First-principles data

Calculations on CdS$_2$SeTeZn$_3$ (space group Amm2, #38) with DFT (PBEsol) (remark: doubtful) yield a ⟨ε$_∞$⟩ of 7.368 and a n$_∞$ (orientational average) of 2.714.
With DFT (PBEsol), we obtain for ordered Ta$_{0.5}$Nb$_{0.5}$Co$_3$ (space group Fm$\bar{3}$m, #225) a Poisson's ratio from the Hill-averaged bulk and shear moduli of 0.263, a longitudinal sound speed in the polycrystalline material of 6.456 km s⁻¹, a v$_t$ (polycrystal) of 3.663 km s⁻¹ and a θ$_D$ from elastic constants of 536.4 K.
Calculations on Cd$_3$GeN (space group Pm$\bar{3}$m, #221) with DFT (PBEsol) yield a Poisson's ratio from the Hill-averaged bulk and shear moduli of 0.428, a longitudinal sound speed in the polycrystalline material of 3.627 km s⁻¹, a v$_t$ (polycrystal) of 1.287 km s⁻¹ and a θ$_D$ from elastic constants of 164.1 K.
With r2SCAN meta-GGA, we obtain for Hg$_4$SSe$_2$Te (space group Amm2, #38) (remark: without LO-TO splitting) a highest-frequency Γ mode without LO–TO splitting of 228 cm^-1.
Calculations on intermetallic Nb$_2$Pd$_3$ (space group Immm, #71) (+3% uniaxial strain parallel to [010]) with DFT (PBEsol) yield a DOS near E$_F$ (about ±0.2 eV) of 0.717 states/eV per atom, an energy difference ΔE with respect to the unstrained lattice of 7.648 meV atom⁻¹ and a uniaxial stress (tension positive) of 5.355 GPa.
With SOGGA11, we obtain for intermetallic ScTiCu$_4$Al$_2$ (space group P4/mmm, #123) an average volume per atom of 15.1 Å³/atom.
With PBEsol+D3(BJ), we obtain for AlCdSbSe (space group R3m, #160) ((0001) in-plane biaxial strain of -3%) an average volume per atom of 26.5 Å³/atom.
Calculations on intermetallic AgAuCuZn (space group Pmmm, #47) with SevenNet-l3i5 (machine-learned potential) yield a formation energy of -0.09 eV per atom.
With PET-OMat-S+D3(BJ) (machine-learned potential), we obtain for Zn2SiO4-III (space group Pnma) (+3% shear strain between [001] and [010]) a lowest q = 0 optical phonon frequency ν$_{opt}$ (minus sign if imaginary) of 67.90 cm^-1.
With PET-OMat-S (machine-learned potential), we obtain for KTl$_2$InBr$_4$ (potassium thallium indium bromide) (space group P2/m, #10) (-2.4% biaxial strain parallel to (100), zero out-of-plane strain) an energy difference ΔE with respect to the unstrained lattice of 4.862 meV atom⁻¹ and a mean in-plane stress (negative in compression) of -0.897 GPa.
Calculations on BeSe$_3$Te$_2$Zn$_4$ (space group Imm2, #44) with DFT (PBEsol) yield an incompressibility of 60 GPa.
Calculations on PbCd5Te6 (space group R3) with SevenNet-0 (machine-learned potential) yield an incompressibility of 33 GPa.
With HSE06 hybrid DFT, we obtain for AsAtCd$_2$ (space group I$\bar{4}$2d, #122) a mass density of 5.957 g/cm^3, a mean nearest-neighbor separation of 2.726 angstrom, a lattice parameter a of 6.607 angstrom, a cell parameter along the c axis of 13.02 angstrom and an average distance between As and its 4 nearest neighbours of 2.572 angstrom.
Calculations on AgSn2 (space group Fm-3m) (-0.8% biaxial strain in the (111) plane) with PET-OMAD-S (machine-learned potential) yield an average volume per atom of 24.7 Å³/atom.
With vdW-DF3-opt2, we obtain for intermetallic InLa$_2$ (space group I4/mmm, #139) a formation energy of -0.35 eV per atom.
Calculations on intermetallic Au$_3$Ag$_4$ (space group Immm, #71) (+3.6% uniaxial strain parallel to [010]) with r2SCAN meta-GGA yield a lowest q = 0 optical phonon frequency ν$_{opt}$ (minus sign if imaginary) of 28.27 cm^-1.